Calculated properties

Calculations on the etch step (*O)2Si(CH3)2 + H2O(g) → (*O)2Si(CH3)(OH) + CH4(g) (H2O replacing CH3) on amorphous SiO2 with 4.1 Si-CH3 per nm² (at the Si that starts bonded to O at 1.64, O at 1.65, C at 1.84 and C at 1.85 Å, whose 1.85 Å bond breaks, 1.45 nm² cell) with r2SCAN+rVV10 (remark: not checked against measurements; a better way to the gas may need less; may include the release of crowding strain; one patch of a glass that a learned potential made; one site of one small amorphous model) yield a desorption energy E_des of the volatile product of 0.27 eV.

Calculations on the reaction SiH4(g) + Cl* → H* + SiH3Cl(g) (exchange with a surface group; the two bonds swap partners) at a surface Ge atom next to Si on chlorine-passivated silicon (001) surface with 2×1 periodicity (2.36 nm² slab cell) with rev-vdW-DF2//r2SCAN+rVV10 (remark: not checked against measurements; includes a rearrangement after desorption; other bonds change too) yield a desorption energy of the gas-phase product of -0.12 eV.

With RPBE//r2SCAN+rVV10, we obtain for the reaction SnH2* → Sn* + H2(g) (elimination from an adsorbed fragment; the group's H leaves with one of its own H atoms) bridging neighbouring atoms of two dimers in one row (Si and Si) on otherwise H-covered Si(001)-2×1 (2.36 nm² cell) (remark: not checked against measurements; includes a rearrangement after desorption) an E_des of the gas-phase product of -0.37 eV.